Simulation summary

| Crystal | Symmetry | Case | Functional | Remark | Result |
|---|---|---|---|---|---|
| SbRh3 | Pm-3m | -1.2% biaxial strain in the (001) plane | PBEsol | - | calculated E_gap 0.00 eV |
| Ta4Ti3W2 | P-3m1 | - | EAM (force field) | - | G_Hill 65.64 GPa; VRH Young's modulus 173.7 GPa; second-order elastic constant C11 272.5 GPa; second-order elastic constant C12 120.6 GPa; second-order elastic constant C13 99.96 GPa; second-order elastic constant C33 288.4 GPa |
| CaGa2N3PSi | Cm | - | PBEsol | - | Debye temperature derived from elastic moduli 488.3 K |
| BaFeP2Rh | I-4m2 | +1% strain applied along the [001] axis | r2SCAN | without LO-TO splitting | highest Γ-point phonon frequency 400 cm-1 |
| AlCd2LiSe4 | I-4 | - | PBEsol | - | enthalpy of formation -0.81 eV per atom |
| Ba2Cu3O5 | Cmmm | - | vdW-DF-cx | - | density of states N(E) averaged over approximately EF ± 0.2 eV 0.344 states/eV per atom |
| CsNaPdH2 | I4mm | +1.5% biaxial strain in the (001) plane | r2SCAN | without LO-TO splitting | highest Γ-point phonon frequency 1759 cm-1 |
| Pt7Ni2 | P-31m | - | HSE06 | - | magnetization M 0.52 μ_B/atom |